Computed values

When the FeIr2Rh(1 1 0) surface (space group Pmm2) (thickness t = 4.3 Å) is calculated with PBEsol+DMFT (remark: not the ground state), the largest long-lived d-shell local moment in the paramagnetic state is 2.410 Bohr magnetons and the largest instantaneous d-shell moment m_inst is 2.731 Bohr magnetons.

We ran HSE12s on the PdPt2Te6(10-10) surface (space group P-31m) (thickness t = 12.1 Å) and found that its DOS within ~0.2 eV of EF is 0.380 states/eV per atom.

We ran HSE06 on Pb substituting for In in LaNi2In (space group Pmma) (1 in 8) and found that its energy of substitution is 0.19 eV.

When AlNi2Ti3 (space group P4/mmm) is calculated with r²SCAN, the DOS within ~0.4 eV of EF is 1.009 states/eV per atom.

We ran LDA on neutral vanadium on the ruthenium site (site 1 of 3) in Ir3Ru3V2 (space group Pm) (supercell size: 32 atoms) and found that its DOS within ~0.4 eV of EF is 0.922 states/eV per atom.

We ran PBEsol on the Al2AsIn2Sb3(11-20) surface (space group P3m1) (thickness t = 6.6 Å) and found that its ionisation energy is 5.03 eV.

We ran r²SCAN+rVV10 on TaVFe (space group P4/nbm) and found that its ΔEf is 0.14 eV per atom.

We ran r²SCAN on the Al3Hf3NiPt2(10-10) surface (space group P-62m) (thickness t = 6.1 Å) and found that its E_vac − EF is 4.05 eV.

When the CoGaMn(1 0 0) surface (space group I4mm) (thickness t = 5.9 Å) is calculated with PBEsol+DMFT, the largest long-lived d-shell local moment in the paramagnetic state is 3.753 Bohr magnetons and the largest instantaneous d-shell moment m_inst is 3.856 Bohr magnetons.

When DyNi2P2 (space group I4/mmm) is calculated with PBEsol+DMFT, the largest long-lived d-shell local moment in the paramagnetic state is 0.000 Bohr magnetons, the largest instantaneous d-shell moment m_inst is 0.965 Bohr magnetons and the mass enhancement m*/m is 1.142.

When CdSe4TeZn4 (space group R3m) is calculated with r²SCAN (remark: doubtful: the gap is so narrow that the bands may be inverted), the average electron effective mass is 0.09 m₀.

When the CuLaO3(0 1 0) surface (space group Pbcm) (thickness t = 12.6 Å) is calculated with r²SCAN, the E_surf is 1.05 J/m².